First-principles data

Compound & Space group & Case & Method & Remark & Result \\
\hline
gas-phase reaction BiPh3 + H2O → BiPh2(OH) + C6H6 & - & - & transition-state theory on ωB97M(2)//PBE0-D3(BJ) & not checked against measurements; the barrier from the reactants' complex may be much higher & log10 of the pseudo-first-order rate constant in s⁻¹ at 100 Pa of co-reactant and 200 °C -13.3; log10 of the pseudo-first-order rate constant in s⁻¹ at 100 Pa of co-reactant and 300 °C -10.6; log10 of the pseudo-first-order rate constant in s⁻¹ at 100 Pa of co-reactant and 400 °C -8.6 \\
gas-phase silylation Ir(MeCp)(chd) + SiH4 → Ir(SiH3)(chd) + MeCpH & - & MeCpH: 1-methylcyclopentadiene, chd: 1,3-cyclohexadiene & r2SCAN-D4//ωB97X-D3(BJ) & not checked against measurements; the saddle lies below the separated products; part of the path wasn't followed, so the barrier may be higher & activation enthalpy at 298 K relative to the separated reactants on the singlet surface 84.4 kJ mol⁻¹ \\
Pd vacancy on the Pd/Si-terminated (10$\bar{1}$0) surface of Fe$_2$P-type Pd$_2$Si & - & ideal bulk truncation, energetically most favorable termination & RPBE & not checked against measurements; the crystal distorts easily, so it may depend on the cell & ΔE$_f$^eff vs. stoichiometric bulk at 300 °C 0.29 eV \\
hfac* + CH$_3$OH* → Hhfac* + CH$_3$O* on Ir(111) & - & Hhfac: hexafluoroacetylacetone (enol), hfac: hexafluoroacetylacetonate & r2SCAN+rVV10//rev-vdW-DF2 & not checked against measurements & ΔE$_{rxn}$ (species adsorbed separately) 0.12 eV \\
α-cristobalite SiO2(101) with 4.9 single silanols per nm² & - & Ge atom (bonded to 2 Cl, and to O of the surface) of intact adsorbed GeCl2, coverage 0.61 per nm² & r2SCAN on r2SCAN+rVV10 geometries & - & ground-state Bader charge of Ge 1.17 e; atoms-in-molecules (AIM) charge on Ge with the core vacancy present and its charge counted 1.50 e; extra electrons in the adsorbate's Bader volumes with the core hole relative to the ground state (overestimate of charge transfer) 0.18 \\
Ti–Se pair (neutral atoms, isolated) & - & lowest-lying state found, unrestricted orbitals & scalar-relativistic ωB97M-V & unlike r2SCAN's & net unpaired electron count at an internuclear distance of 1.1 Å 2; net unpaired electron count at an internuclear distance of 1.3 Å 2; net unpaired electron count at an internuclear distance of 1.4 Å 0.00; net unpaired electron count at an internuclear distance of 1.5 Å 0.00; net unpaired electron count at an internuclear distance of 1.6 Å 0.00 \\
a-SiO$_2$/a-InGaZnO$_4$ stack (model 2) & - & Si atom (bonded to 3 O at 1.61 to 1.62 Å and 1 N at 1.69 Å; bonded to the added N; 5.2 Å into the amorphous SiO2 from the interface) at an O vacancy with added NH (charge 0; 6.3 Å into the amorphous SiO2 from the interface) in a stack & PBEsol ΔSCF on HSE06 geometries & atoms' shifts narrowly missed their lab check; one small model of the interface; the frozen core made Si's shifts 12% too large in test molecules & Si 2p BE shift (reference: mean peak position inside the amorphous SiO$_2$, defect absent) -0.39 eV; initial-state term of the Si 2p XPS chemical shift, measured from the mean peak position within the amorphous SiO$_2$ layer of the model without the defect -0.30 eV; final-state shift ΔE$_{FS}$(Si 2p) vs. the mean line inside a-SiO$_2$ without the defect -0.09 eV \\
gas-phase reaction Si(OCH3)3(CH2CH2CH3) + SiH(NH2)3 → SiH(OCH3)2(CH2CH2CH3) + Si(NH2)3(OCH3) & - & second reactant: a molecular model of a hydride on nitride; surface modeled: silicon nitride & ωB97X-D3(BJ) & - & first reactant's reacting Si–O bond length 1.64 Å; MBO(Si–O) for the reacting bond in the first reactant 1.21; Hirshfeld partial charge on the Si atom of the first reactant 0.51 e; bond distance d(Si–H) (reactant 2, reacting bond) 1.49 Å; Mayer bond order in reactant 2 of the Si–H bond involved in the reaction 0.95; q$_{Hirshfeld}$(Si) in reactant 2 0.42 e \\
single Ar atom on freestanding graphene with one N-substituted nanopore (six-carbon ring removed, all 6 rim C atoms replaced) & - & - & transition-state theory on rev-vdW-DF2 on r2SCAN+rVV10 geometries & not checked against measurements; rough, by a factor of ten or more; no tunnelling & log10(k/s⁻¹) for crossing the permeation barrier, per pore, from the gas at 1 bar and 25 °C -6.7; log10(k/s⁻¹) for crossing the permeation barrier, per pore, from the gas at 1 bar and 400 °C 0.5 \\
($\bar{1}$11) face of bare monoclinic HfO$_2$ & - & ordered monolayer of the sulfonic acid C6H6O3S (R-SO3H → RSO3* + H*, R = phenyl, H* on a surface anion) & optB88-vdW on rev-vdW-DF2 geometries & not checked against measurements; a small difference, which magnifies errors & grafting energy per additional molecule between grafting densities of 2.29 and 4.58 nm⁻² (negative = favourable) -1.9 eV \\
an isolated pair of neutral Ne and Kr atoms & - & lowest electronic state found, positive if the Kr end is positive & scalar-relativistic r2SCAN & - & μ(R = 1.6 Å) -2.19 D; μ(R = 1.8 Å) -1.40 D; μ(R = 2 Å) -0.85 D; μ(R = 2.2 Å) -0.51 D; μ(R = 2.4 Å) -0.30 D; μ(R = 2.6 Å) -0.17 D \\
uncovered TiN(100) surface & - & reaction SiMe3Cl → SiMe3* + Cl* (dissociative adsorption), surface supercell of 1.16 nm² & transition-state theory on rev-vdW-DF2//r2SCAN+rVV10 & r2SCAN+rVV10 missed its lab check on barriers; its electronic state is in doubt & log10(k/s⁻¹) from the adsorbed state at 100 °C 1.1; log10(k/s⁻¹) from the adsorbed state at 200 °C 3.6; log10(k/s⁻¹) from the adsorbed state at 300 °C 5.2; log10(k/s⁻¹) from the adsorbed state at 400 °C 6.4 \\
gaseous BHEt⁻ & - & singlet, anion of: ethylhydridoboron & r2SCAN-D4//ωB97X-D3(BJ) & a ground state's spin is unsure & relative electronic energy of the triplet (singlet = 0) -0.13 eV \\
adsorbed Sb atom (Sb_ad) on free-standing monolayer 1T-HfSe$_2$ & - & - & dielectric-dependent range-separated hybrid r2SCAN & depends on the cell's size; such values missed their lab check & (0/−1) charge transition level above the VBM 1.70 eV; (0/−1) charge transition level below the CBM 0.36 eV; (0/-1) charge transition level relative to the vacuum level -4.80 eV \\
Pca2₁ Hf$_{0.5}$Zr$_{0.5}$O$_2$ with 6.25% Nb on cation sites and 3.12% N on anion sites & - & stress-free, one Hf$_{15}$Zr$_{15}$Nb$_2$O$_{62}$N$_2$ SQS, homogeneous ferroelectric reversal along the tetragonal-mediated path & DFT (LDA) & not checked against measurements & activation barrier for ferroelectric switching 51.6 meV per formula unit; ΔE(reversed − initial), same dopant site occupancy -2.6 meV per formula unit; P$_s$ = ΔP/2 along the c axis 56.3 μC/cm2 \\
adsorbed SiH on the Mo–Si-terminated t-MoSi$_2$(110) surface (t = tetragonal) & - & - & rev-vdW-DF2 & - & minimum Si-Si bond length between adsorbate and surface 2.26 Å; d(Si_ads–Mo_surf), shortest 2.86 Å; d(Si–H) in the adsorbate 1.50 Å \\
Pt_Se in free-standing monolayer 2H-WSe$_2$ & - & - & hybrid DFT (HSE06) & a charge is only barely stable; such values missed their lab check & (0/−1) charge transition level above the VBM 2.01 eV; (0/−1) charge transition level below the CBM 0.06 eV; (0/-1) charge transition level relative to the vacuum level -3.46 eV \\
reaction Ru(Me-amd)2(CO)2(g) + SiH3CH3(g) → RuSi(s) + 2 CH3NCCH2(g) + 2 HCN(g) + 2 CO(g) + 4 H2(g) + CH4(g) & - & Me-amd: N,N'-dimethylacetamidinate & ωB97M-V with measured sublimation enthalpies and rev-vdW-DF2's formation energy of the solid & this method missed its lab check & reaction enthalpy ΔH at T = 298 K 5.29 eV \\
the aqueous cleavage of the Si-O bond of Si(OH)3-OSi(OH)3 (a cluster model of SiO2) by water (helped by ethylenediamine) & - & 3 further explicit waters, etchant at 1 mol/L, associative path & ωB97M-V/SMD//B3LYP-D4 & this method missed its lab check; the change with temperature is unreliable & free energy of activation ΔG$_{act}$ (80 °C, max. rise from reactants or any prior minimum) 53.2 kJ mol⁻¹; per-bond log10 TST rate (rate in s⁻¹) for 1 M etchant at T = 80 °C 5.0 \\
bare Cu(111) surface & - & reaction HfCl4 → HfCl3* + Cl* at a full inhibitor layer of hexafluoroacetylacetone (enol) (bound by Hhfac → C5HO2F6* + ½ H2; 2.7 per nm²), supercell area of 1.48 nm² & rev-vdW-DF2//r2SCAN+rVV10 & not checked against measurements; the inhibitors move aside, over an unknown barrier & reaction energy to the adsorbed products, relative to the separated reactants -1.32 eV \\
bare Mo(110) & - & reaction Mo(CO)6 → Mo(CO)5* + CO* at a full inhibitor layer of (dimethylamino)trimethylsilane (bound by SiMe3(NMe2) → SiC5H14N* + ½ H2; 2.0 per nm²), 1.54 nm² cell & optB88-vdW//r2SCAN+rVV10 & not checked against measurements; the inhibitors move aside, over an unknown barrier & reaction energy to the adsorbed products, relative to the separated reactants -3.31 eV \\
formation of [MoO$_2$(C$_4$H$_4$O$_5$)(H$_2$O)$_2$] and H$_2$O from [MoO$_2$(OH)$_2$(H$_2$O)] and C$_4$H$_6$O$_5$ in aqueous solution & - & ligand, in any protonation state: L-malate & r2SCAN-D4/SMD//B3LYP-D4 with no outer waters & not checked against measurements, and ωB97M-V/SMD's mean absolute error on binding constants is 8.1 log units & log K at 25 °C 2.2 \\
NbPS & Immm & r2SCAN-relaxed structure, a < b < c & r2SCAN + SOC & - & areal ballistic conductance for transport normal to the (111) plane 0.374 ×10¹⁵ S/m² \\
reaction Al(CH3CH(CH3)O)(N(CH3)2)2* → Al(CH3CH(CH3)O)(N(CH3)2)* + N(CH3)2* on Al-terminated Al3Ti(110) & - & - & harmonic transition-state theory on rev-vdW-DF2 & this method missed its lab check on barriers & base-10 logarithm of the forward reaction rate constant in s⁻¹ at 200 °C 7.2; base-10 logarithm of the forward reaction rate constant in s⁻¹ at 300 °C 8.4; base-10 logarithm of the forward reaction rate constant in s⁻¹ at 400 °C 9.2; log10 k$_b$ (s⁻¹ per site, unit coverages) at 300 °C 6.4; log10 of the reactive sticking probability at 300 °C 0.0 \\
low-density a-InGaZnO$_4$ (ρ = 5.53 g/cm³) & - & O atom (bonded to 1 In and 2 Ga at 1.83 to 2.30 Å), sample 6, generated by quenching, no defect introduced & r2SCAN with semicore states & such values missed their lab check; a learned potential made the glass & ¹⁷O quadrupolar coupling constant C_Q -4.57 MHz \\
gas-phase dissociative ionization e⁻ + Sb(OEt)2 → Sb(OEt)⁺ + OEt + 2 e⁻ & - & - & PBE0-D3(BJ)//ωB97X-D3(BJ) & not checked against measurements; a structure keeps a stray imaginary mode & thermochemical threshold at 0 K 10.27 eV \\
3C-SiC & F-43m & interstitial N, neutral, 1 unpaired electron & DFT-PBEsol & from a small supercell, whose images affect the defect strongly; rough, as its distortion may be an artifact of one k-point & shortest N–C interatomic distance 1.38 Å; k$_{stretch}$(N–C) for the nearest C 34.6 eV/Å²; distance between N and its 2 nearest Si neighbours 1.71 Å; stretching force constant between nitrogen and each of its 2 nearest silicon atoms 19.4 eV/Å² \\
H/Si(001)-(2×1) & - & band of the twist of SiH2 bonded to two Si (one mode per cell) at the reacting site before the step H* + H* → H2(g) (with both atoms from the first of two neighbouring top atoms that aren't dimerised (SiH-H and GeH-H); each site atom also has an outer H), simulation cell of 2.4 nm² & DFT-PBEsol & - & harmonic frequency ω 577 1/cm \\
Al/F co-substituted rutile TiO$_2$ (1 Ti-site Al and 1 O-site F per 8 f.u.) & - & lowest-energy configuration found, (101) film coherently strained to MoO$_2$, space group P1, ideal rutile axes & DFT (LDA) & not checked against measurements; functionals disagree on how polar it is; for one orientation of the dopants; the cell is polar, so this may be a frozen ferroelectric's response; undoped rutile TiO2 comes out much too soft; includes local shifts around the defects & ionic dipole moment per unit volume from formal charges 14.4 μC/cm2 \\
amorphous In-Zn-O with In:Zn = 1:3 & - & O atom (bonded to 1 In and 3 Zn at 1.99 to 2.19 Å), sample 4, generated by quenching, no defect introduced & LAK on r2SCAN geometries & such values missed their lab check; a learned potential made the glass & ¹⁷O quadrupolar coupling constant C_Q 4.07 MHz \\
polar orthorhombic (Pca21) HfO2 with uncompensated vacancies on 1.56% of the O sites & - & (111) film at 0% biaxial strain, Hf32O63 cell, lowest unconstrained path found for polarization reversal in 32 formula units & r2SCAN+rVV10 & - & volume per cation at the transition state 33.34 Å³; theoretical energy band gap (at the transition state) 2.13 eV \\
amorphous mixed oxide of indium, gallium and zinc in the atomic proportions 1:2:1 & - & Ga atom (bonded to 4 O; 2.75 Å from the defect) at interstitial H (charge -1; as a hydroxyl; nearest metals Ga at 2.4 Å, Zn at 2.5 Å, Zn at 2.5 Å, In at 2.6 Å and Ga at 2.8 Å) & DFT (r2SCAN) & such values missed their lab check; a learned potential made the glass; metals trap two of the electrons, and in HSE06 such forms are almost never as stable as charge +1 & gallium-71 quadrupolar coupling C_Q 26.9 MHz; quadrupole asymmetry parameter η 0.80 \\